Q: What does HSE06 on r2SCAN geometries give for an O atom (bonded to 1 In and 2 Ga; 3.29 Å from the defect) at interstitial H (charge -1; as a hydroxyl; nearest metals In at 2.6 Å, In at 2.6 Å, Ga at 2.7 Å, In at 2.7 Å and Ga at 3.0 Å) in a-InGaZnO (In:Ga:Zn = 3:2:1) (remark: such values missed their lab check; a learned potential made the glass; it may ionize in a larger cell; metals trap two of the electrons, and in HSE06 such forms are almost never as stable as charge +1)?
A: The nuclear quadrupole coupling constant C_Q of ¹⁷O is 5.20 MHz.

Task: estimate the r²SCAN result for an O atom (bonded to 1 In and 3 Zn; 2.85 Å from the defect) at an O vacancy holding one H (charge +1; as H on metal; the missing O was bonded to 1 In and 3 Zn; nearest metals Zn at 1.7 Å, Zn at 2.0 Å, Zn at 2.3 Å, In at 2.8 Å and In at 3.1 Å) in amorphous InZnO_x (In/Zn = 1/2) (remark: such values missed their lab check; a learned potential made the glass; includes a lasting rearrangement of the glass).
Answer: nuclear quadrupole coupling constant C_Q of ¹⁷O -1.84 MHz and asymmetry η_Q of the quadrupole coupling tensor 0.29

Q: What does HSE06 on r2SCAN geometries give for an O atom (bonded to 2 Ga and 1 Zn; 2.65 Å from the defect) at interstitial H (charge +1; as a hydroxyl; nearest metals Ga at 2.3 Å, Ga at 2.6 Å, Ga at 2.7 Å, Ga at 3.1 Å and Ga at 3.3 Å) in amorphous GaZnO_x (Ga/Zn = 2/1) (remark: such values missed their lab check; a learned potential made the glass; includes a lasting rearrangement of the glass)?
A: The nuclear quadrupole coupling constant C_Q of ¹⁷O is 5.49 MHz.

Q: What does r²SCAN give for an O atom (bonded to 1 In and 2 Ga at 1.84 to 2.08 Å) in a-InGaZnO (In:Ga:Zn = 2:3:1) (pristine, quenched model 5) (remark: such values missed their lab check; a learned potential made the glass)?
A: The nuclear quadrupole coupling constant C_Q of ¹⁷O is 3.05 MHz and the asymmetry η_Q of the quadrupole coupling tensor is 0.80.